First-principles data

| Crystal | Space group | Case | Functional | Remark | ΔE_sub [eV] |
|---|---|---|---|---|---|
| CdZnSi₂As₄ | I-4 | Hg_{Zn} center, substitution level 1/8 | optPBE-vdW | doubtful: it includes the strain energy of another functional's geometry | 0.98 |